Calculated properties

Crystal & Symmetry & Method & Work function [eV] \\
\hline
Pd₂AgHg (100) & I4/mmm & DFT-PBEsol & 4.8 \\